- MgSnAt4, neutral At vacancy (next to 1 Mg and 2 Sn) in a sheet, 36-atom cell, from the pure elements: DFT-HSE06 (remark: doubtful: it includes the strain energy of another functional's geometry) defect formation enthalpy ΔHf 2.43 eV
- Mg-Au-Zn-Al compound MgAu2ZnAl [#156], neutral zinc-on-magnesium antisite defect, 30-atom cell, μi = μi(pure element): PET-OMAD-S (machine-learned potential) defect formation enthalpy ΔHf 0.62 eV